compound	symmetry	system	functional	remark	result
indium gallium zinc oxide (InGaZnO4)	No. 10	P-on-O substitution (PO), Ga and Zn ordered in rows, charge 0, spin 1/2, on the O site with 2 Ga and 2 Zn at a mean 2.03 Å, about Cs symmetry, nucleus: Zn with 4 O at 1.92 to 2.04 Å and 1 P at 2.42 Å, 2.42 Å from the atom with the most spin	r²SCAN on HSE06 geometries	this charge is never the stable one	zinc-67 nuclear quadrupole coupling constant (NQCC) -8.43 MHz; Voronoi spin population of the atom 0.083 electrons
Mg and Ti co-doped wurtzite AlN (8.33% and 8.33% of cation sites, respectively)	-	(0001) film, εxx = εyy = -3%, single SQS cell (Al40Mg4Ti4N48)	r²SCAN+rVV10	-	volume per cation site 20.50 Å^3; lattice constant ratio (c/a) 1.665; mean u parameter 0.3752; (σxx + σyy)/2 with z along the plane normal, tensile positive -14.3 GPa
reaction RuO(dmpd)* → RuO* + dmpd* on Ru(10-11)	-	dmpd: 2,4-dimethylpentadienyl	optB88-vdW//rev-vdW-DF2	this method puts whole depositions too far uphill	reaction energy at infinite separation of the adsorbed species -0.13 eV
gallium mononitride (GaN)	-	Zn-on-Ga substitution (ZnGa), charge 0, spin 1/2, about Cs symmetry, nucleus: N with 3 Ga at 1.91 to 1.93 Å and 1 Zn at 1.99 Å, 3.32 Å from the atom with the most spin, mean of 2 alike	PBEsol on HSE06 geometries	-	a_iso(¹⁴N) 1.32 MHz; nitrogen-14 anisotropic hyperfine parameter (A∥ − a)/2 2.40 MHz; ¹⁴N nuclear quadrupole coupling constant -0.81 MHz; Voronoi spin population of the atom 0.046 electrons
TaI5 adsorbed on the (10-12) facet of TaSi2 with Si as the terminating layer	-	-	rev-vdW-DF2	this method missed its lab check on binding energies; some starts fell apart, so it may be short-lived	free energy of adsorption with harmonic vibrational contributions at 200 °C and 10 Pa -1.38 eV; free energy of adsorption with harmonic vibrational contributions at 300 °C and 10 Pa -1.09 eV; free energy of adsorption with harmonic vibrational contributions at 400 °C and 10 Pa -0.80 eV
interstitially incorporated Co in amorphous GeSe2	-	mean over the most stable site of each cell	r²SCAN+rVV10 on r²SCAN geometries	not checked against measurements; a learned potential made the glass; the guest binds to a flaw of the glass in some cells; charge or spin leaves the guest in some cells	acceptor level (0/1-) above Ev 1.03 eV
moly disilicide (MoSi2)	No. 139	Zn-on-Mo substitution (ZnMo)	RPBE	not checked against measurements	formation energy relative to the most stable Zn site in the extreme Mo-rich limit, where a native defect has zero formation energy 6.22 eV; formation energy relative to the most stable Zn site in the extreme Si-rich limit, where a native defect has zero formation energy 0.00 eV; ΔEf relative to the most stable Zn site (midpoint chemical potentials) 2.20 eV
elemental silicon (Si)	No. 227	ordered In-for-Si substitution (1 per 16 Si sites), cell formula Si15In, SG F-43m, charge 0, shear plane (111), shear direction [11-2], other σij = 0	r2SCAN	-	length of the most stretched Si–In bond at 38.5% shear strain 2.645 Å; length of the most stretched Si–In bond at 42% shear strain 2.666 Å
homogeneous gas-phase silylation step Pt(CH2CHCH2)2 + Si2H6 → Pt(CH2CHCH2)(SiH3) + SiH3CH2CHCH2	-	-	PBE0-D3(BJ)//ωB97X-D3(BJ)	not checked against measurements	TS enthalpy at 298 K relative to separated reactants (singlet pathway, step 1 of 2) 34.4 kJ mol⁻¹
amorphous Si3N4 with 4.3 NH2 and 4.3 NH per nm²	-	reaction AcOH → OAc* + H* (by O-H scission, opening one of the surface's Si-N bonds; AcOH = acetic acid), 1.16 nm² cell	r²SCAN+rVV10	its edge-sharing tetrahedra may be unusually reactive; one patch of a glass that a learned potential made; the slab has a lower form	final-state (FS) bond length of the new H–N bond 1.01 Å; final-state (FS) bond length of the new O–Si bond 1.72 Å
CoF2 on Co(0001)	-	-	RPBE//rev-vdW-DF2	the same calculation in rev-vdW-DF2 missed its lab check	adsorption energy E_ads (negative = bound) -1.71 eV; formation energy, ΔE_form, using solid Co, HF gas and H2 gas as references 0.18 eV
Hf on free-standing graphene with an O_4 divacancy (O substituting rim carbons)	-	-	r²SCAN+rVV10	this method missed its lab check; a lower state that displaces an atom of the sheet isn't counted	binding energy at the global-minimum site with respect to the free atom, positive if bound 6.05 eV; formation energy at the most stable site, referenced to bulk Hf 0.64 eV; lowest-energy-site energy with respect to an adatom on the pristine monolayer -4.41 eV
a-Al2O3 (7.2 OH/nm²)	-	reaction MoCl5 → MoCl4* + Cl* at a full inhibitor layer of iodoethane (bound by EtI + H* → C2H5* + HI; 4.5 per nm²), less one molecule per cell,, 1.11 nm² supercell, gas pressure 10 Pa	transition-state theory on optB88-vdW//r²SCAN+rVV10	not checked against measurements; a higher saddle may lie on the way; an unconfirmed saddle; one patch of a glass that a learned potential made; the slab has a lower form; with estimated vibrations	Arrhenius activation energy of the reaction from the adsorbed state at 400 °C 0.49 eV; log10 of the first-order rate constant for reaction of the adsorbed species, in s⁻¹, at 400 °C 8.4; log10(forward TOF / s⁻¹) at 400 °C, without the back reaction 1.4
dititanium nitride (Ti2N)	No. 136	interstitial Mo (Mo_i)	PBEsol on r²SCAN geometries	not checked against measurements; a lower, disordered structure isn't counted	dissolution energy of Mo, referenced to bulk Mo 5.87 eV
gaseous AsO	-	name: arsenic monoxide	ωB97M-V//ωB97X-D3(BJ)	-	energy of the relaxed cation relative to the cation at the neutral geometry -0.10 eV; change in anion energy upon geometry optimization from the neutral structure -0.11 eV
hafnium dioxide (HfO2)	No. 29	B-on-Hf substitution (BHf)	DD-RSH-CAM	this method missed its lab check	transition level (1+/1-) above Ev 1.95 eV; transition level (1+/1-) below Ec 5.15 eV
a-SiOC (9 at.% C, H-free, Si42C10O64 supercell)	-	reaction Si-C + H2O → Si-OH + H-C of one molecule with one Si-C bond, at one 2.05 Å Si–C bond selected for a low transition-state energy, attacked Si coordinated by 2 O and 2 C, leaving C by 4 Si at 100°, 101° and 113° to that bond	r²SCAN+rVV10	not checked against measurements; the glass is a bond-switching model	energy of the pre-reaction complex relative to the gas-phase molecule and the bare glass -0.44 eV
gas-phase reaction Al(CH3CH(CH3)O)(CH3)2 + Si(OH)(OSiH3)3 → Al(OSi(OSiH3)3)(CH3CH(CH3)O)(CH3) + CH4	-	second reactant: a molecular model of a lone silanol; surface modeled: silica	transition-state theory with Eckart tunneling on ωB97M-V//ωB97X-D3(BJ)	not checked against measurements; overstated, as the saddle lies below the reactants	log₁₀[k∞(100 °C)/(cm³ molec⁻¹ s⁻¹)] -14.1; log₁₀[k∞(200 °C)/(cm³ molec⁻¹ s⁻¹)] -15.0; log₁₀[k∞(300 °C)/(cm³ molec⁻¹ s⁻¹)] -15.6; log₁₀[k∞(400 °C)/(cm³ molec⁻¹ s⁻¹)] -16.0
interstitially incorporated Mg in amorphous WN	-	inserted into the largest voids, then relaxed, average over sites	r2SCAN	a learned potential made the glass	QTAIM charge of Mg at the saddle point of the hop with the smallest migration barrier 1.71 e; atomic volume of Mg from Bader analysis, saddle point of the easiest hop 5.0 Å^3; local moment on the Mg atom at the top of the lowest migration barrier 0.0 μ_B; dNN(Mg) at the saddle point of the lowest-barrier hop 1.96 Å
aluminium nitride (AlN)	-	interstitial Mo (Mo_i), N_defect = 1E+20 cm-3, zero defect charge	HSE06 (partly with r²SCAN force constants) + T-matrix and Boltzmann transport	the same calculation in r2SCAN missed its lab check; from a small supercell, whose images affect the defect strongly	defect contribution to the mean phonon scattering rate at 2 THz 1.9 ns⁻¹; defect contribution to the mean phonon scattering rate at 3 THz 11 ns⁻¹; defect contribution to the mean phonon scattering rate at 4 THz 41 ns⁻¹; defect contribution to the mean phonon scattering rate at 6 THz 160 ns⁻¹; defect contribution to the mean phonon scattering rate at 8 THz 170 ns⁻¹; defect contribution to the mean phonon scattering rate at 12 THz 220 ns⁻¹
the gas-phase dissociative ionization e⁻ + NbO(NH2) → Nb(NH2) + O⁺ + 2 e⁻	-	-	CCSD(T)//ωB97X-D3(BJ)	not checked against measurements; a large triples correction	0 K thermochemical limit for the reaction 20.96 eV
cleavage of adsorbed RhO(chd) into surface-bound RhO and chd fragments on Rh(211)	-	chd: 1,3-cyclohexadiene	r²SCAN+rVV10//rev-vdW-DF2	this method puts whole depositions too far uphill; the slab's lower magnetic state isn't used	reaction energy at infinite separation of the adsorbed species -0.64 eV
gas-phase reaction Ru(CO)4 → Ru(CO)3 + CO	-	-	ωB97M-V//PBE0-D3(BJ)	not checked against measurements	molar enthalpy of reaction at 298 K 157.5 kJ mol⁻¹
aqueous conversion of [AsCl3] (trigonal pyramidal, singlet) to [AsCl3(H2O)] (seesaw, singlet)	-	water gained or lost referenced to the liquid	ωB97M-V/SMD//B3LYP-D4 with no outer waters	not checked against measurements	standard Gibbs free energy change at 25 °C 11.1 kJ mol⁻¹